Computed values

Na₂Ta₂(P₂O₇)₃ [No. 176] | r2SCAN meta-GGA | low-frequency dielectric constant 7.2